| crystal | symmetry | case | theory | result |
|---|---|---|---|---|
| ordered ScTe0.75Se0.25 | Cmmm | (010)-oriented surface | r²SCAN | surface energy 0.39 J m-2 |
| Cs3Cu6Ti2ReTe4Se8 | P1 | neutral Cu vacancy | r²SCAN | change in net spin moment caused by a single vacancy 0.93 Bohr magnetons |
| CuNi5Nb2 | P4/mmm | (112)-oriented surface, no spin | r²SCAN | surface energy 2.29 J m-2 |
| Au11Cu | Cmcm | - | r²SCAN | volume per atom 17.3 Å^3/atom |
| Al2Ta3C2 | R-3m | - | r²SCAN | bulk elastic modulus 189 GPa |
| Li2NaSF | P3m1 | - | r2SCAN+rVV10 | net spin moment 0.00 μ_B/atom |
| WSnNaCs4O3F9 | R3m | - | r²SCAN | formation energy -2.87 eV atom⁻¹ |
| Sc4Zr2Ti3Al19 | P4/mmm | - | r²SCAN | volume per atom 17.1 Å^3/atom |
| YTl3F6 | P21/c | - | r²SCAN | shear modulus 8 GPa; tensile modulus 21 GPa |
| Na2PSe2S | C2/m | - | r2SCAN+rVV10 | volume per atom 24.2 Å^3/atom |
| La13K11N2S23 | Pm | - | r²SCAN | volume per atom 27.9 Å^3/atom |
| IrSbPS4Br3 | P-1 | substitutional Mg on the Ir site | r2SCAN+rVV10, against HSE06's band edges | acceptor level above the VBM 0.69 eV; ionization energy of the deepest defect level, measured from the nearer band edge 0.69 eV; peak emission energy E_em of the defect 1.61 eV; classical carrier capture barrier ΔE_b 2.35 eV |